First-principles data

Al7P2Bi3Sb2 in Cm
functional: PET-MAD-S 1.6 (machine-learned potential)
ΔHf: -0.2 eV/atom

CaLa2ZrO6 in R-3
functional: DFT (r2SCAN)
ΔHf: -3.7 eV/atom

ZrTaTi2V2Ru2 in P-4m2
functional: r2SCAN+D3(BJ)
ΔHf: -0.4 eV/atom

RbNa2Bi in Cmcm
functional: MACE-MPA-0 (machine-learned potential)
ΔHf: -0.4 eV/atom

La2Rh4CuBi3 in P-4m2
functional: N12
ΔHf: -0.5 eV/atom

RbCuC2 in P42/mmc
functional: SevenNet-0 (machine-learned potential)
ΔHf: 0.2 eV/atom

LaScSb in I4/mmm
functional: hybrid DFT (HSE06)
remark: doubtful: it includes the strain energy of another functional's geometry
ΔHf: -1.0 eV/atom

Ti3Mo3CN5 in P3m1
functional: DFT (PBEsol)
ΔHf: -1.0 eV/atom

Ta4Pd3Pt in Fmm2
functional: AM05
remark: doubtful: it includes the strain energy of another functional's geometry
ΔHf: -0.4 eV/atom

Sr2PbS3 in Immm
functional: DFT (PBEsol)
ΔHf: -1.7 eV/atom

TaGeSb in P4/nmm
functional: SCAN
remark: doubtful: it includes the strain energy of another functional's geometry
ΔHf: -0.2 eV/atom

Sc3Hf2TaCo6 in Cmmm
functional: optB88-vdW
remark: doubtful: it includes the strain energy of another functional's geometry
ΔHf: -0.4 eV/atom

TiTaSTe3 in P3m1
functional: r2SCAN+rVV10
ΔHf: -0.8 eV/atom

SrLa2Nb2O9 in I4/mmm
functional: vdW-DF-C09
remark: doubtful: it includes the strain energy of another functional's geometry
ΔHf: -3.5 eV/atom

Hf6CO2 in P-31m
functional: hybrid DFT (HSE06)
ΔHf: -1.4 eV/atom

NiAgPd2In2 in P3m1
functional: DFT-LDA
remark: doubtful: it includes the strain energy of another functional's geometry
ΔHf: -0.3 eV/atom